{"compound": "Ta3CoAl2C", "space_group": "Fd-3m", "method": "r2SCAN", "lightness (L*)": 78, "colour parameter a*": 1, "color parameter b*": 5, "CIELAB chroma": 5}
{"compound": "PrIrGe", "space_group": "Pnma", "method": "r2SCAN", "lightness (L*)": 72, "colour parameter a*": -1, "color parameter b*": -2, "CIELAB chroma": 2}
{"compound": "Ba3Cu3Zn8", "space_group": "Immm", "method": "r2SCAN", "lightness (L*)": 77, "colour parameter a*": 4, "color parameter b*": 1, "CIELAB chroma": 5}
{"compound": "SrPd3", "space_group": "R-3m", "method": "r2SCAN", "lightness (L*)": 80, "colour parameter a*": -1, "color parameter b*": 5, "CIELAB chroma": 6}